Calculated properties

Sc2Ga2Sn [P4/mbm] by r2SCAN -> formation energy -0.62 eV atom⁻¹
Ti2V [P21/m, #11] by r2SCAN -> average volume per atom 16.4 Å^3/atom